Calculated properties

Within r2SCAN meta-GGA, Bi2Na2O2SSe in P4mm (under uniaxial strain of +1.5% in the [001] direction, other dimensions fixed) is found to have a mean nearest-neighbor separation of 2.545 Å, a min. Na–1NN distance of 2.709 Å and a distance from sodium to the furthest atom in its first coordination sphere of 2.856 Å.